Q: What does HSE06 (relaxed in HSE06) give for O interstitial in low-density amorphous InGaZnO4 (5.53 g/cm³) (at a site where it rests at charge 0 as a peroxide ion, with O bonded to Zn at 2.00 Å, In at 2.16 Å, and O bonded to Zn at 2.06 Å, Zn at 2.11 Å, In at 2.28 Å) (remark: a learned potential made the glass; not checked against measurements, and a related check on crystals missed; one site in one model; includes a lasting rearrangement of the glass)?
A: The transition level below conduction band (-1/-2) is 1.36 eV, the transition level above valence band (0/-2) is 1.71 eV and the transition level above valence band (-1/-2) is 1.28 eV.

Task: estimate the r2SCAN result for H interstitial defect in a-In-Ga-Sn-Zn-O (In:Ga:Sn:Zn = 2:1:1:2 at.) (145-atom sample no. 2) (remark: a learned potential made the glass; not checked against measurements; the RPA puts such levels lower in energy; the trap may ionise in a larger cell).
Answer: transition level below conduction band (+1/-1, between each charge's most stable site) -0.95 eV

Q: What does HSE06 give for interstitial H in amorphous In2O3 (in cells of 150 atoms) (150-atom sample no. 1) (remark: a learned potential made the glass; not checked against measurements; the RPA puts such levels lower in energy)?
A: The transition level below conduction band (+1/-1, between each charge's most stable site, counting only the hydride at -1) is -1.51 eV and the transition level below conduction band (+1/-1, between each charge's most stable site) is -0.90 eV.